Computed values

Calculations on orthorhombic MgNiSi₃ (space group Cmmm) with DFT (r2SCAN) yield a plasma frequency of 4.80 eV, a rms Fermi velocity of 7.76 ×10⁵ m/s, a resistivity times mean free path of 17.6 ×10⁻¹⁶ Ω m², a lowest plasma frequency of 2.22 eV, a highest plasma frequency of 5.85 eV and a resistivity times mean free path along best axis of 12.2 ×10⁻¹⁶ Ω m².